Task: estimate the HSE06 result for NaAsTe2 [C2].
Answer: computed direct band gap 1.28 eV

Measurements on RuSe2 (Pa-3) find a density of 8.25 g/cm³ (pyrite).
Q: What does r2SCANh give for cubic RuSe₂?
A: The computed direct band gap is 1.47 eV and the calculated density is 8.17 g cm⁻³.

Task: estimate the HSE06 result for ZnSiO₃ ilmenite.
Answer: computed direct band gap 6.18 eV

Q: What does r2SCAN+D4 give for LaAsTe [#62]?
A: The computed direct band gap is 0.27 eV.

Q: What does r2SCANh give for Sr₄Ge₃O₁₀ [#64]?
A: The computed direct band gap is 5.34 eV, the calculated density is 5.608 g cm⁻³ and the formation energy with respect to competing phases is 85 meV atom⁻¹.

Q: What does HSE06 give for Zn2SiSe4 [I-42m]?
A: The computed direct band gap is 3.26 eV.

Q: What does HSE06 give for Al₄GeO₈ [#12]?
A: The computed direct band gap is 6.01 eV.

Q: What does HSE06 give for ordered Sr₀.₅Ca₀.₅ClF [#129]?
A: The computed direct band gap is 6.92 eV.